DFT results

We ran PBEsol ΔSCF on r2SCAN+rVV10 geometries on an N atom (in H2MgN; bonded to 2 H and Mg) of the adsorbed product of the step O-Mg(C5H5)* + NH3 → O-Mg(NH2)* + CpH (earlier: MgCp2 binds at O-H and loses Cp as CpH) on α-cristobalite SiO2(101) with 4.9 single silanols per nm² (coverage 0.61 per nm²) (remark: not checked against measurements; the product may have lower forms) and found that its core-level N 1s binding-energy shift (relative to N bonded to 3 H in gaseous NH3) is -3.08 eV. When an O atom (bonded to 2 In, 1 Ga and 1 Zn; 3.61 Å from the defect) at interstitial H (charge -1; as H on metal; nearest metals Ga at 1.7 Å, Zn at 1.8 Å, Ga at 3.1 Å, In at 3.4 Å and In at 3.5 Å) in underdense amorphous InGaZnO4 of density 4.75 g/cm³ is calculated with HSE06 on r2SCAN geometries (remark: such values missed their lab check; a learned potential made the glass; usually not the lowest form at this charge), the quadrupole coupling C_Q of ¹⁷O is -1.95 MHz. When PdScZn (Cmcm) (r²SCAN geometry, a < c < b setting) is calculated with r2SCAN + spin-orbit coupling + Boltzmann transport with a constant mean free path (remark: not checked against measurements), the transverse orbital magnetoresistance Δρ/ρ (averaged over three axes, with field times mean free path at 100 T nm) is 2.6 %, the transverse orbital magnetoresistance Δρ/ρ (averaged over three axes, with field times mean free path at 1000 T nm) is 48 %, the longitudinal orbital magnetoresistance Δρ/ρ (averaged over three axes, with field times mean free path at 100 T nm) is 0.89 % and the longitudinal orbital magnetoresistance Δρ/ρ (averaged over three axes, with field times mean free path at 1000 T nm) is 17 %. We ran scalar-relativistic MP2 on a single gas-phase pair of neutral Zn and Tl atoms (lowest-energy state found, classical scattering from the repulsive branch, as a function of c.m. collision energy) (remark: not checked against measurements) and found that its momentum-transfer cross section (at 100 eV) is 4.78 Å² and its momentum-transfer cross section (at 300 eV) is 3.11 Å². We ran LDA on r2SCAN+rVV10 geometries on an isolated slab with 3 metal-atom layers built from bulk ferroelectric Pca21 Hf0.5Zr0.5O2 in the (001) orientation (bare faces, alternately stacked Hf and Zr planes, polar direction parallel to c) (remark: not checked against measurements; it may have no barrier to the lower form; only metastable) and found that its vacuum level at the polarization's positive face minus that at its negative face is -2.17 eV. When an isolated slab with 8 metal-atom layers built from bulk ferroelectric Pca21 HfO2 in the (011) orientation (c as the polar axis, H⁺ adsorbed on the negative surface and O exchanged for N on the positive surface, 1 of each per cell of area 37 Å²) is calculated with r2SCAN+rVV10 (remark: not checked against measurements), the spacing between cation layers 7 and 8 (counted from the polarization's positive face) is 1.604 Å. When the reaction Si3H8(g) + H* → SiH3* + Si2H6(g) (exchange with a surface group; the molecule's Si atom gives one of its own H atoms to the leaving group, and takes the surface's) at a surface Si atom that is rebonded to a step on H-covered Si(001)-2×1 with rebonded SB steps (4.73 nm² cell) is calculated with transition-state theory on rev-vdW-DF2//r2SCAN+rVV10 (remark: not checked against measurements; a lower path may exist), the log10 of the rate of crossing the barrier in s⁻¹ (from the gas at 1 Torr, per free site, 400 °C) is -9.0, the log10 of the rate of crossing the barrier in s⁻¹ (from the gas at 1 Torr, per free site, 600 °C) is -6.6, the log10 of the rate of crossing the barrier in s⁻¹ (from the gas at 1 Torr, per free site, 800 °C) is -5.1, the log10 of the rate of crossing the barrier in s⁻¹ (from the gas at 1 Torr, per free site, 1000 °C) is -4.0, the log10 of the rate constant of crossing the barrier in s⁻¹ (from the adsorbed state, 400 °C) is -0.3 and the log10 of the rate constant of crossing the barrier in s⁻¹ (from the adsorbed state, 600 °C) is 2.6. When CNH2 surface species on a NiSi2(111) slab with silicon termination is calculated with rev-vdW-DF2, the net Bader charge on the adsorbate is -1.05 e, the work function change on adsorption (one adsorbate per 1.15 nm²) is -0.53 eV and the highest harmonic wavenumber of the adsorbate is 3510 cm-1. We ran r2SCAN+rVV10//rev-vdW-DF2 on the reaction of adsorbed hfac with adsorbed H2O2 to give adsorbed Hhfac and adsorbed OOH on Rh(111) (Hhfac: hexafluoroacetylacetone (enol), hfac: hexafluoroacetylacetonate) (remark: not checked against measurements; a bond is so stretched that an adsorbate may be little more than its pieces; the slab's lower magnetic state isn't used) and found that its reaction energy (each species adsorbed separately) is -0.11 eV. When the surface step CH3C* + O* → CH2C* + OH* on the (321) face of molybdenum is calculated with harmonic transition-state theory on RPBE//rev-vdW-DF2, the log10 of the forward rate constant in s⁻¹ (200 °C, per site at unit coverages) is 0.6, the log10 of the forward rate constant in s⁻¹ (300 °C, per site at unit coverages) is 2.8, the log10 of the forward rate constant in s⁻¹ (400 °C, per site at unit coverages) is 4.3 and the log10 of the backward rate constant in s⁻¹ (300 °C, per site at unit coverages) is 4.3. When a single gas-phase pair of neutral Y and Ir atoms (head-on impact, CM-frame energies, lowest electronic state obtained) is calculated with scalar-relativistic CCSD(T) (remark: not checked against measurements; less sure, as one determinant describes the pair poorly), the distance of closest approach (at 1000 eV) is 0.712 Å. When the surface reaction Al(CH3)2Cl2* + TiCl3* → Ti(CH3)Cl3* + Al(CH3)Cl2* on the Al-terminated γ-TiAl(110) surface is calculated with harmonic transition-state theory on r2SCAN+rVV10//rev-vdW-DF2 (remark: the same calculation in rev-vdW-DF2 missed its lab check on barriers; the energy of spin polarization is rev-vdW-DF2's; the saddle is only one stage's, and another may be higher; DFT didn't follow the whole path; the saddle is mainly another motion than the bond's breaking; the slab's lower magnetic state isn't used), the log10 of the forward rate constant in s⁻¹ (200 °C, per site at unit coverages) is 4.1, the log10 of the forward rate constant in s⁻¹ (300 °C, per site at unit coverages) is 5.3 and the log10 of the forward rate constant in s⁻¹ (400 °C, per site at unit coverages) is 6.1. When the reaction BuSH → SH* + C4H9* (BuSH = butanethiol) on Ru(0001) precovered with one monolayer of H in threefold fcc hollows (lateral cell area 1.01 nm², under 10 Pa of gas) is calculated with transition-state theory on r2SCAN+rVV10 (remark: this method missed its lab check on sticking probabilities; with estimated vibrations), the log10 of the prefactor of the reaction from the adsorbed state in s⁻¹ (250 °C) is 12.0 and the log10 of the rate constant of the reaction from the adsorbed state in s⁻¹ (250 °C) is -2.2. We ran HSE06 on r2SCAN+rVV10 geometries on Hf0.5Zr0.5O2 with the monoclinic P21/c structure, Ga acceptors on 6.25% of the cation sublattice, O-site vacancies (1.56%) providing charge compensation (epitaxially strained to the (001) plane of the polar phase at -2% biaxial strain, in its own lowest-energy orientation, single Hf15Zr15Ga2O63 SQS) (remark: not checked against measurements) and found that its highest filled level relative to the polar Pca21 film's (aligned at the anions) is -0.08 eV and its lowest empty level relative to the polar Pca21 film's (aligned at the anions) is 0.00 eV. When NaCl-type MgO ((111) epilayer with -2% biaxial strain, sp. gr. R-3m, pseudocubic a ≤ b ≤ c) is calculated with DFT (LDA) (remark: the same calculation in PBEsol on the r2SCAN+rVV10 structure missed its lab check), the optical permittivity along a is 3.07, the optical permittivity along b is 3.07 and the optical permittivity along c is 3.07. When gaseous IF6 (name: iodine hexafluoride) is calculated with ωB97M-V//ωB97X-D3(BJ), the change in the cation's energy on relaxing from the neutral's geometry is -0.79 eV and the change in the anion's energy on relaxing from the neutral's geometry is -1.05 eV.